Computed values

crystal & space group & case & method & result \\
\hline
Mg$_9$LaRh$_3$ & P-1, #2 & neutral Rh monovacancy (next to 10 Mg), 26-atom supercell & rev-vdW-DF2 & density of states within about 0.4 eV of the Fermi level 0.615 states/eV per atom \\
Ca$_8$Pt$_5$Au & I-4, #82 & Sr on the Ca site (3-fold site), 1 out of 16 & DFT (PBEsol) & density of states within about 0.4 eV of the Fermi level 0.385 states/eV per atom \\
Ta4W3Mo4 & C2/m & - & DFT (r2SCAN) & density of states within about 0.4 eV of the Fermi level 0.526 states/eV per atom \\
rock-salt InSe & Fm-3m & Gd substituting for In, 1 in 16 & SCAN+rVV10 & density of states within about 0.4 eV of the Fermi level 0.400 states/eV per atom; spin polarisation near the Fermi level 0.92 %; net spin moment of the cell 7.256 μB; largest spin moment on one atom 6.877 μB \\
BaPtPdIn$_2$ & P4/nmm, #129 & neutral In monovacancy (4-fold site), 30-atom supercell & rev-vdW-DF2 & density of states within about 0.4 eV of the Fermi level 0.534 states/eV per atom \\
Hf$_3$ZrTi$_2$N$_6$ & P1, #1 & neutral Ti monovacancy (site 1 of 2), 36-atom supercell & DFT (PBEsol) & density of states within about 0.4 eV of the Fermi level 0.299 states/eV per atom \\
C15 TiCo$_2$ & Fd-3m, #227 & Zn on the Ti site, 1 out of 8 & HSE12 & density of states within about 0.4 eV of the Fermi level 0.652 states/eV per atom \\
MnPd$_5$Ga & P4/mmm, #123 & Ni on the Pd site (12-fold site), 1 out of 20 & DFT (PBEsol) & density of states within about 0.4 eV of the Fermi level 0.840 states/eV per atom; spin polarisation near the Fermi level 2.48 %; net spin moment of the cell 16.45 μB; largest spin moment on one atom 3.796 μB \\